(NH$_{4}$)$_{2}$K$_{3}$Al$_{4}$TaF$_{22}$ (P1, #1); HSE06; volume per atom: 12 Å³/atom
ZrNbAl (P4/nmm); r2SCAN; volume per atom: 19 Å³/atom